Simulation summary

When a dilute W impurity in Zr<sub>7</sub>WB<sub>16</sub> (P6/mmm) is calculated with LDA, the dopant heat of solution ΔH<sub>sol</sub> is -0.63 eV, the dopant ΔH<sub>sol</sub> at saturation is 0.54 eV and the impurity relaxation volume Ω<sub>rel</sub> is -5.5 Å3.

We ran r2SCAN on a dilute Cm solute in Y<sub>7</sub>CmB<sub>16</sub> (P6/mmm) and found that its dopant heat of solution ΔH<sub>sol</sub> is 0.66 eV, its dopant ΔH<sub>sol</sub> at saturation is 0.66 eV, its impurity relaxation volume Ω<sub>rel</sub> is 1.6 Å3 and its solute-vacancy binding energy is 0.15 eV.

When a dilute W solute in Nb35WN18 (Cm) is calculated with r2SCAN, the dopant heat of solution ΔH<sub>sol</sub> is 0.90 eV, the dopant ΔH<sub>sol</sub> at saturation is 0.90 eV, the impurity relaxation volume Ω<sub>rel</sub> is -2.0 Å3 and the solute-vacancy binding energy is 0.43 eV.

We ran r2SCAN on a dilute Al solute in Mo8AlSi15 (P4mm) and found that its dopant heat of solution ΔH<sub>sol</sub> is -0.52 eV, its dopant ΔH<sub>sol</sub> at saturation is -0.10 eV and its impurity relaxation volume Ω<sub>rel</sub> is 2.2 Å3.

When a dilute Mo solute in Hf15MoC16 (Im-3m) is calculated with r2SCAN, the dopant heat of solution ΔH<sub>sol</sub> is 0.09 eV, the dopant ΔH<sub>sol</sub> at saturation is 0.48 eV, the impurity relaxation volume Ω<sub>rel</sub> is -5.6 Å3 and the solute-vacancy binding energy is 0.45 eV.

We ran r2SCAN on a dilute Al impurity in V<sub>15</sub>AlB<sub>16</sub> (Pmm2) and found that its dopant heat of solution ΔH<sub>sol</sub> is 0.83 eV, its dopant ΔH<sub>sol</sub> at saturation is 0.88 eV, its impurity relaxation volume Ω<sub>rel</sub> is 0.9 Å3 and its solute-vacancy binding energy is 0.48 eV.

When a dilute Nb impurity in Hf<sub>15</sub>NbGe<sub>16</sub> (Cm) is calculated with r2SCAN, the dopant heat of solution ΔH<sub>sol</sub> is -0.47 eV, the dopant ΔH<sub>sol</sub> at saturation is 0.89 eV, the impurity relaxation volume Ω<sub>rel</sub> is -3.2 Å3 and the solute-vacancy binding energy is 0.23 eV.

We ran r2SCAN on a dilute Pb impurity in Y<sub>7</sub>Ga<sub>16</sub>Pb (P6/mmm) and found that its dopant heat of solution ΔH<sub>sol</sub> is 0.48 eV, its dopant ΔH<sub>sol</sub> at saturation is 0.88 eV, its impurity relaxation volume Ω<sub>rel</sub> is 12.5 Å3 and its solute-vacancy binding energy is 1.09 eV.